| crystal | theory | remark | result |
|---|---|---|---|
| amorphous titanium niobium tantalum oxide (Ti0.77Nb0.16Ta0.07O2.115) | r2SCAN with HSE06's shift | a learned potential made the glass | theoretical Tauc optical gap 4.074 eV; n at 633 nm 2.350 |
| a-Te-Se-Ge (32 at.% Se and 24 at.% Ge, balance Te) | r2SCAN with HSE06's shift | a learned potential made the glass; this method failed a lab check: Tauc gap, between like materials | theoretical Tauc optical gap 0.821 eV |
| amorphous hafnium zirconium barium oxide (Hf0.59Zr0.35Ba0.06O1.94) | r2SCAN with HSE06's shift | a learned potential made the glass | theoretical Tauc optical gap 5.229 eV; n at 633 nm 2.100 |
| a-Te-As-P-Sb (19 at.% As, 15 at.% P and 10 at.% Sb, balance Te) | r2SCAN with HSE06's shift | a learned potential made the glass; this method failed a lab check: Tauc gap, between like materials | theoretical Tauc optical gap 0.589 eV |
| a-HfZrAlOx (Hf:Zr:Al = 69:20:11) | r2SCAN with HSE06's shift | a learned potential made the glass | theoretical Tauc optical gap 5.427 eV; n at 633 nm 2.070 |
| a-Ge-Te-Se (39 at.% Te and 11 at.% Se, balance Ge) | r2SCAN with HSE06's shift | a learned potential made the glass; this method failed a lab check: Tauc gap, between like materials | theoretical Tauc optical gap 0.493 eV |
| amorphous As36S33Se31 | r2SCAN with HSE06's shift | a learned potential made the glass; this method failed a lab check: Tauc gap, between like materials | theoretical Tauc optical gap 1.801 eV |
| amorphous indium aluminum silicon tin oxide (In0.36Al0.27Si0.23Sn0.14O1.685) | r2SCAN with HSE06's shift | a learned potential made the glass | theoretical Tauc optical gap 3.370 eV; n at 633 nm 1.809 |
| amorphous hafnium lanthanum barium oxide (Hf0.67La0.23Ba0.1O1.785) | r2SCAN with HSE06's shift | a learned potential made the glass | theoretical Tauc optical gap 5.574 eV; n at 633 nm 2.015 |
| amorphous hafnium lanthanum aluminum oxide (Hf0.58La0.27Al0.15O1.79) | r2SCAN with HSE06's shift | a learned potential made the glass | theoretical Tauc optical gap 5.595 eV; n at 633 nm 2.020 |
| amorphous Ti58Hf42 oxide | r2SCAN with HSE06's shift | a learned potential made the glass | theoretical Tauc optical gap 4.128 eV; n at 633 nm 2.308 |
| amorphous silicon bismuth hafnium oxide (Si0.6Bi0.25Hf0.15O1.875) | r2SCAN with HSE06's shift | a learned potential made the glass | theoretical Tauc optical gap 4.578 eV; n at 633 nm 1.779 |